Simulation summary

## OH-terminated α-cristobalite SiO2(101) (4.9 single silanols/nm²), etch step (*O)3Si(OH) + HF(g) + HF(g) → (*O)3SiF + HF(g) + H2O(g) (HF replacing OH, with a second HF as the proton's relay), surface area of 1.63 nm² per cell
transition-state theory on rev-vdW-DF2//r2SCAN+rVV10 results
remark: r2SCAN+rVV10 missed its lab check on barriers; the products lie above the transition state
base-10 logarithm of the forward rate constant in s⁻¹ at 25 °C, with the adsorbed state as the initial state: -0.9
base-10 logarithm of the forward rate constant in s⁻¹ at 250 °C, with the adsorbed state as the initial state: 4.4
base-10 logarithm of the forward rate constant in s⁻¹ at 600 °C, with the adsorbed state as the initial state: 7.1

## Si(111) with one H on each top Si atom, etch step (*Si)2SiF2 + HF(g) + H2O(g) → (*Si)SiF3 + *SiH + H2O(g) (HF breaking the Si-Si back bond, with H2O as the proton's relay; once the site has reacted with 1 HF), surface area of 1.15 nm² per cell
transition-state theory on rev-vdW-DF2//r2SCAN+rVV10 results
remark: r2SCAN+rVV10 missed its lab check on barriers; a lower path may exist
base-10 logarithm of the forward rate constant in s⁻¹ at 25 °C, with the adsorbed state as the initial state: -11.2
base-10 logarithm of the forward rate constant in s⁻¹ at 250 °C, with the adsorbed state as the initial state: -1.9
base-10 logarithm of the forward rate constant in s⁻¹ at 600 °C, with the adsorbed state as the initial state: 3.0

## otherwise clean Si(001)-2×1, with one Ge atom just under the site, reaction SiH2* → SiH* + H* (decomposition of an adsorbed fragment; the group's H moves to a surface Si atom that is two bonds from its site) bridging the two atoms of one dimer (Si and Si), 2.36 nm² cell
transition-state theory on RPBE//r2SCAN+rVV10 results
remark: r2SCAN+rVV10 missed its lab check on barriers; the path was followed in a higher electronic state
decadic logarithm of the kinetic constant for passing over the barrier, k in s⁻¹, at 400 °C: 5.9
decadic logarithm of the kinetic constant for passing over the barrier, k in s⁻¹, at 600 °C: 7.6
decadic logarithm of the kinetic constant for passing over the barrier, k in s⁻¹, at 800 °C: 8.6
decadic logarithm of the kinetic constant for passing over the barrier, k in s⁻¹, at 1000 °C: 9.3